Relaxed structures from a DFT study of a vacancy of Cd next to a vacancy of Te in CdTe (F-43m)

They can include metastable forms, forms that only their symmetry keeps from distorting, and reference structures, such as a clean host or a free molecule. Many lattices were held, and may come from another functional. Learned potentials proposed many of the starting structures, and made any amorphous part.

A supercell with the defect (107 Cd and 107 Te atoms), relaxed in r2SCAN:
214
Lattice="0 0 19.6721 0 19.6724 0 -19.6724 0 0" pbc="T T T"
Cd -6.554 0.01 0.003
Cd -16.379 3.292 0.005
Cd -3.261 3.298 0.018
Cd -13.128 6.543 0.005
Cd -6.58 6.525 0.024
Cd -13.135 13.097 0.018
Cd -6.614 13.09 0.026
Cd -16.36 16.416 0.024
Cd -9.846 16.39 0.003
Cd -3.253 16.449 0.025
Cd -19.514 6.578 0.146
Cd -16.414 9.678 0.146
Te -4.916 1.645 1.637
Te -18.027 1.652 1.645
Te -11.487 1.651 1.648
Te -1.634 4.932 1.644
Te -11.488 8.191 1.646
Te -14.768 11.47 1.644
Te -8.24 11.469 1.646
Te -11.481 14.752 1.637
Te -4.934 14.77 1.614
Te -8.212 18.048 1.632
Te -1.633 18.077 1.645
Te -14.784 4.947 1.656
Te -8.216 4.901 1.654
Te -4.928 8.127 1.72
Te -17.963 14.763 1.72
Te -14.737 18.053 1.654
Te -18.209 8.373 1.801
Cd -16.496 6.661 3.194
Cd -16.398 0.013 3.288
Cd -9.851 0.015 3.288
Cd -3.288 0.03 3.305
Cd -19.662 3.312 3.289
Cd -13.141 3.306 3.276
Cd -6.548 3.283 3.287
Cd -9.849 6.562 3.288
Cd -13.149 9.826 3.289
Cd -6.591 9.854 3.261
Cd -9.866 13.124 3.305
Cd -13.119 16.385 3.287
Cd -6.592 16.428 3.282
Cd -0.018 16.426 3.261
Cd -3.133 6.577 3.436
Cd -16.414 12.969 3.436
Cd -3.657 13.494 3.726
Te -1.478 8.373 4.741
Te -18.209 11.314 4.742
Te -14.759 1.65 4.924
Te -8.194 1.64 4.921
Te -1.633 1.652 4.924
Te -11.485 4.923 4.924
Te -4.91 4.919 4.917
Te -18.038 4.958 4.913
Te -14.794 8.202 4.913
Te -8.19 8.194 4.92
Te -11.488 11.469 4.924
Te -14.755 14.746 4.917
Te -8.186 14.746 4.922
Te -18.03 18.026 4.92
Te -11.476 18.03 4.921
Te -4.91 18.023 4.922
Te -4.927 11.395 4.988
Te -1.558 14.763 4.988
Cd -16.415 3.315 6.535
Cd -13.151 6.579 6.536
Cd -0.085 6.66 6.454
Cd -3.132 9.679 6.536
Cd -16.496 9.921 6.455
Cd -19.514 12.969 6.537
Cd -19.662 0.013 6.552
Cd -13.121 0.007 6.555
Cd -6.556 0 6.56
Cd -9.843 3.285 6.555
Cd -3.273 3.292 6.572
Cd -6.542 6.552 6.563
Cd -9.849 9.827 6.552
Cd -13.128 13.11 6.572
Cd -6.579 13.091 6.59
Cd -16.388 16.378 6.563
Cd -9.836 16.392 6.56
Cd -3.254 16.416 6.59
Te -18.027 1.649 8.191
Te -11.476 1.64 8.197
Te -4.918 1.639 8.198
Te -14.758 4.922 8.193
Te -8.199 4.92 8.195
Te -1.623 4.947 8.167
Te -18.038 8.202 8.157
Te -11.485 8.191 8.192
Te -4.91 8.198 8.195
Te -14.783 11.459 8.168
Te -8.216 11.461 8.213
Te -1.634 11.471 8.182
Te -18.033 14.746 8.196
Te -4.912 14.749 8.191
Te -11.475 14.755 8.198
Te -14.756 18.035 8.195
Te -8.195 18.032 8.197
Te -1.625 18.053 8.213
Cd -16.396 0.007 9.83
Cd -9.838 0.002 9.834
Cd -3.281 0.011 9.845
Cd -13.123 3.287 9.828
Cd -6.561 3.282 9.833
Cd -0.002 3.305 9.809
Cd -3.273 6.543 9.822
Cd -16.415 6.58 9.8
Cd -9.843 6.56 9.83
Cd -19.662 9.826 9.803
Cd -13.141 9.839 9.81
Cd -6.548 9.828 9.832
Cd -16.378 13.11 9.823
Cd -9.847 13.118 9.844
Cd -3.26 13.097 9.816
Cd -19.664 16.385 9.832
Cd -13.117 16.398 9.833
Cd -6.554 16.39 9.829
Te -14.753 1.64 11.475
Te -8.196 1.638 11.477
Te -1.63 1.651 11.463
Te -18.027 4.923 11.465
Te -11.476 4.918 11.475
Te -4.918 4.917 11.475
Te -14.759 8.191 11.465
Te -8.194 8.194 11.475
Te -1.633 8.191 11.463
Te -18.026 11.469 11.463
Te -11.487 11.467 11.463
Te -4.916 11.478 11.47
Te -14.752 14.755 11.475
Te -8.194 14.755 11.476
Te -1.641 14.752 11.47
Te -18.03 18.03 11.475
Te -11.474 18.033 11.477
Te -4.919 18.03 11.476
Cd -19.662 0.015 13.1
Cd -13.116 0.002 13.113
Cd -6.558 0 13.114
Cd -16.396 3.285 13.108
Cd -9.838 3.28 13.112
Cd -3.281 3.27 13.104
Cd -19.662 6.562 13.102
Cd -13.121 6.56 13.108
Cd -6.556 6.555 13.115
Cd -16.398 9.827 13.102
Cd -9.851 9.827 13.1
Cd -3.288 9.81 13.085
Cd -19.646 13.124 13.085
Cd -13.106 13.118 13.103
Cd -6.554 13.112 13.105
Cd -16.391 16.393 13.115
Cd -9.836 16.394 13.114
Cd -3.276 16.39 13.105
Te -1.625 4.901 14.735
Te -14.737 11.461 14.734
Te -8.212 11.483 14.739
Te -1.633 11.469 14.71
Te -1.646 18.048 14.739
Te -18.03 1.64 14.757
Te -11.474 1.638 14.755
Te -4.919 1.639 14.756
Te -14.756 4.92 14.752
Te -8.195 4.917 14.755
Te -18.031 8.195 14.761
Te -11.476 8.194 14.757
Te -4.91 8.192 14.765
Te -18.028 14.747 14.764
Te -11.475 14.756 14.757
Te -4.914 14.751 14.758
Te -14.753 18.032 14.756
Te -8.192 18.029 14.758
Cd -3.253 13.089 16.338
Cd -16.391 0 16.395
Cd -9.836 0 16.393
Cd -3.276 0.01 16.397
Cd -19.664 3.283 16.402
Cd -13.118 3.281 16.389
Cd -6.554 3.286 16.397
Cd -3.254 6.525 16.372
Cd -16.388 6.552 16.409
Cd -9.836 6.555 16.394
Cd -13.119 9.828 16.402
Cd -6.592 9.832 16.359
Cd -0.018 9.854 16.361
Cd -16.36 13.091 16.371
Cd -9.846 13.112 16.397
Cd -19.669 16.428 16.359
Cd -13.122 16.39 16.397
Cd -6.556 16.393 16.394
Te -14.753 1.639 18.032
Te -8.194 1.639 18.032
Te -1.641 1.645 18.035
Te -18.033 4.919 18.041
Te -11.475 4.917 18.032
Te -4.912 4.924 18.038
Te -1.558 8.127 18.024
Te -14.755 8.197 18.041
Te -8.187 8.192 18.04
Te -17.963 11.395 18.023
Te -11.481 11.478 18.035
Te -4.934 11.501 18.017
Te -14.76 14.749 18.038
Te -8.193 14.751 18.036
Te -1.665 14.77 18.017
Te -18.028 18.022 18.04
Te -11.475 18.031 18.032
Te -4.914 18.029 18.036
Cd -3.657 9.389 19.294
Cd -19.225 13.494 19.293
Cd -19.646 0.03 19.662
Cd -13.106 0.011 19.669
Cd -9.847 3.27 19.669
Cd -9.866 9.81 19.663
